{"formula": "chlorinated monoclinic HfO2(-111), with 9.2 Cl per nm²", "case": "ligand transfer Cl* + HI → I* + HCl, which hands I to a top Hf atom (originally bonded to 4 O and 3 Cl), 1.31 nm² cell", "xc": "HSE06-D3(BJ)//r2SCAN+rVV10", "remark": "not checked against measurements; includes the strain of a crowded layer", "E_ads before reaction (negative = bound) [eV]": -0.37, "energy change of reaction at infinite separation of reactants and products, using the lowest-energy form of the surface found [eV]": 0.07}
{"formula": "hydroxylated α-Al2O3(0001), with 15.3 bridging OH per nm²", "case": "reaction Cr(CO)6 → Cr(CO)5* + CO (neutral ligand's displacement), 1.37 nm² cell", "xc": "r2SCAN+rVV10", "remark": "not checked against measurements", "E_ads before reaction (negative = bound) [eV]": -0.45, "energy of reaction between isolated reactants and isolated products [eV]": 0.55, "reaction energy ΔE, separated reactants → adsorbed products (before desorption) [eV]": 0.32, "energy of desorption of the gaseous product [eV]": 0.23}
{"formula": "Ge(100)-2×1 with both atoms of every dimer capped by a single H", "case": "reaction Ge-H* + ZnEt2 → Ge-Et* + ZnHEt (ligand's swap with surface hydrogen), 1.28 nm² cell", "xc": "HSE06-D3(BJ)//r2SCAN+rVV10", "remark": "not checked against measurements", "E_ads before reaction (negative = bound) [eV]": -0.69, "energy of reaction between isolated reactants and isolated products [eV]": -0.27, "energy of the separated products relative to the separated reactants, at the best site found [eV]": -0.33, "reaction energy ΔE, separated reactants → adsorbed products (before desorption) [eV]": -0.83, "energy of desorption of the gaseous product [eV]": 0.56}
{"formula": "α-cristobalite SiO2(101) with a single-silanol surface concentration of 4.9 × 10¹⁴ cm⁻²", "case": "reaction O-Si(OEt)3* + N2H4 → O-Si(OEt)2(NHNH2)* + EtOH (co-reactant's ligand exchange; following O-H* + Si(OEt)4 → O-Si(OEt)3* + EtOH; the grafted Si is bonded to one O of the surface), 1.63 nm² cell", "xc": "rev-vdW-DF2//r2SCAN+rVV10", "remark": "not checked against measurements", "adsorption energy E_ads of the reactant (negative = exothermic) [eV]": -0.87, "E(separated products) − E(separated reactants) [eV]": 0.51, "E(separated products) − E(separated reactants) at the best site found [eV]": 0.35, "ΔE (separated reactants → adsorbed products, before desorption) [eV]": -0.08, "volatile by-product desorption energy [eV]": 0.60}